Calculated properties

SrMoON2 (No. 26) was studied in r²SCAN shifted to the HSE06 gap, where its a-axis refractive index at 589 nm equals 4.70, its refractive index along the b axis at 589 nm equals 2.84 and its refractive index along the c axis at 589 nm equals 2.64. NiFeIrO6 (No. 163) was studied in r²SCAN+U, where its density of states at the Fermi level equals 0.36 per eV per atom.